Task: estimate the LAK with a full core hole on r²SCAN geometries result for an O atom (of a hydroxyl; neighbours Ga at 1.87 Å (which has 4 O), In at 2.21 Å (6 O); H at 0.991 Å; 0.99 Å from the defect) at interstitial H (charge +1; as a hydroxyl; nearest metals Ga at 2.4 Å, Ga at 2.5 Å, In at 2.5 Å, In at 2.6 Å and Zn at 3.3 Å) in amorphous InGaZnO$_{4}$ (broadened by 1 eV, energy scale aligned to the experimental peak of ZnO) (remark: not checked against measurements; a learned potential made the glass).
Answer: peak cross-section of the O K-edge absorption (1st of 2 peaks) 1.20 Mb and peak cross-section of the O K-edge absorption (2nd of 2 peaks) 1.23 Mb